{"formula": "Nb3Sb", "sg": "Pm-3n", "case": "-1% biaxial strain in the (111) plane", "xc": "DFT-PBEsol", "near-Fermi-level density of states (DOS, window half-width ≈ 0.2 eV) [states/eV per atom]": 0.576, "elastic strain energy [meV per atom]": 3.385, "average in-plane normal stress (+ tensile, − compressive) [GPa]": -3.097}